DFT results

When SrMgPd2Cd [I-4m2] is calculated with LDA (VWN), the DOS near EF (about ±0.2 eV) is 0.381 states/eV per atom.